ScOsP in Ima2 by r2SCAN → average volume per atom 14.9 A^3/atom
cubic Ca2Sn in Fm-3m by r2SCAN+rVV10 → average volume per atom 35.4 A^3/atom
TlAs3O8 in P-3 by r2SCAN → average volume per atom 14.7 A^3/atom
Ti3MoIr2 in Cmmm by r2SCAN → average volume per atom 15.0 A^3/atom